Simulation summary

PW91 gives the (101) surface plane of white tin (Sn) (film 11.3 angstroms in thickness) (remark: doubtful: it includes the strain energy of another functional's geometry) a γ_surf of 0.37 J/m^2. As measured, Sn (I41/amd) has a mean surface energy of 0.673 J/m² (at melting point, in vacuum, zero creep).
DFT (PBE) predicts that N substituting for C (next to 6 Nb) in Hf3Nb3Al2C4 (space group P-3m1) (1 in 12) has an energy of substitution of -0.58 eV.